| Crystal | Case | Functional | Remark | Quadrupole coupling C_Q of ¹⁷O [MHz] |
|---|---|---|---|---|
| amorphous InGaZnO4 | O atom (bonded to 1 In, 1 Ga and 1 Zn; 3.69 Å from the defect) at interstitial H (charge +1; as a hydroxyl; nearest metals Zn at 2.3 Å, Zn at 2.4 Å, Zn at 2.5 Å, In at 2.5 Å and In at 2.7 Å) | LAK on r²SCAN geometries | such values missed their lab check; a learned potential made the glass | 4.15 |